Simulation summary

r²SCAN run on Pb_Cu substitutional defect at the Σ5(310)[001] STGB in fcc Cu, 0.20 nm² of boundary per Pb atom, tensile test along the boundary normal at T = 0 K, in-plane lattice constants held fixed, 40-site bicrystal, shortest in-plane dimension 3.6 Å, boundary separation 12 Å (remark: not checked against measurements) finished: change in the ideal tensile strength from the clean boundary's = -37.2 %
GGA-PBEsol run on interstitial carbon impurity at the Σ9 (114)[11̄0] symmetric tilt grain boundary in body-centred cubic molybdenum, 0.21 nm² of boundary per C atom, tensile test along the boundary normal at T = 0 K, in-plane lattice constants held fixed, 36-site bicrystal, shortest in-plane dimension 4.5 Å, boundary separation 14 Å (remark: not checked against measurements) finished: change in the ideal tensile strength from the clean boundary's = 31.3 %